First-principles data

With r²SCAN, we obtain for Os-189 Moessbauer spectrometry of Ba3NiOs2O9 in #164 an Os isomer shift relative to a ¹⁸⁹Ir source of 0.19 mm/s.
With HSE, we obtain for bismuth vanadate in #15 a calculated direct band gap of 4.52 eV, a calculated E_g (with SOC) of 4.03 eV and a calculated SOC-corrected minimum direct gap of 4.06 eV.